1. Cu(110)/1L PtSe₂: r2SCAN+rVV10 rigid work of separation 1.277 J m-2, vertical distance between the monolayer and the surface 2.076 angstrom, WF of the contact 4.517 eV, E_vac(with sheet) − E_vac(without sheet) 0.344 eV